DFT results

Q: What does r2SCAN ΔSCF on r2SCAN+rVV10 geometries give for a C atom (in a molecule with no bond to the surface; bonded to 3 H and C; one of 2 alike) of intact adsorbed iPrOH on α-cristobalite SiO₂ (101) with silanol number αOH = 4.9 nm⁻² (single silanols) (adsorbed at a surface density of 0.61 × 10¹⁴ per cm²) (remark: not checked against measurements)?
A: The C 1s BE shift relative to C bonded to 3 H and C in isolated gas-phase IPA, 2-atom average is 0.07 eV, the initial-state part of the C 1s shift (relative to C bonded to 3 H and C in gaseous iPrOH, a mean over 2 such atoms) is 0.71 eV and the final-state (screening) part of the C 1s shift (relative to C bonded to 3 H and C in gaseous iPrOH, a mean over 2 such atoms) is -0.64 eV.

Task: estimate the r2SCAN-D4/SMD//B3LYP-D4 result for HF-mediated Ge–Si bond scission in the SiGe model cluster Ge(OH)F₂-SiH₃ in water (microsolvated by 3 extra waters, 1 mol/L etchant, associative route) (remark: this method missed its lab check).
Answer: free energy of the pre-reaction complex with respect to the isolated reactants at 25 °C 20.1 kJ mol⁻¹, Gibbs free energy of the intermediate (adduct) relative to the separated reactants at 25 °C 8.6 kJ mol⁻¹, Gibbs free energy of TS2 (Ge–Si bond cleavage with H transfer) relative to the separated reactants at 25 °C 165.4 kJ mol⁻¹ and ΔGPC relative to isolated reactants (T = 25 °C) -4.7 kJ mol⁻¹